Calculated properties

Formula  Case  Method  Remark  ε_HOMO relative to E_vac on the atom's side [eV]  Bottom empty electronic level, measured from the vacuum level on the side where the atom sits [eV]
single In adatom on suspended single-layer 1H-MoS₂ containing one S vacancy in its upper face, at 2% biaxial tension  deposited from above, final relaxed position, 80 atoms in the periodic sheet  HSE06+rVV10 on r2SCAN+rVV10 geometries  -  -5.87  -4.70
one Zr atom on free-standing pristine monolayer 1T-HfSe2  where it lands, in a periodic sheet of 48 atoms  r2SCAN+rVV10  -  -4.91  -4.47
one Au atom on free-standing monolayer 1H-MoS2 with two S vacancies, one in each face and as close as they can be, at 6% biaxial tension  where it lands, in a periodic sheet of 79 atoms  r2SCAN+rVV10  -  -5.70  -5.29
one cadmium atom on an unsupported 1T-HfSe₂ monolayer with two selenium vacancies, one on each side, at the closest possible distance  adsorption site, 46-atom periodic sheet  r2SCAN+rVV10  the spin state depends on the k-mesh  -4.74  -4.56
one Ca atom on free-standing 1L 1H-MoS₂ with a 21.8°-misoriented 5-7 tilt boundary with Mo-Mo bonds  adsorption site, 120-atom periodic sheet  HSE06+rVV10 on r2SCAN+rVV10 geometries  the cell has a second, opposite boundary  -5.34  -4.63
one Zr atom on free-standing pristine monolayer InSe  where it lands, in a periodic sheet of 64 atoms  HSE06+rVV10 on r2SCAN+rVV10 geometries  the spin state depends on the k-mesh  -4.02  -3.81
one V atom on free-standing monolayer 1H-MoSe2 with O in place of one Se of the upper face  where it lands from above, in a periodic sheet of 81 atoms  r2SCAN+rVV10  -  -4.22  -3.94
one Na atom on free-standing pristine monolayer WSe₂ in the 1H phase, under 4% biaxial tension  adsorption site, 81-atom periodic sheet  HSE06+rVV10 on r2SCAN+rVV10 geometries  the spin state depends on the k-mesh  -3.82  -3.55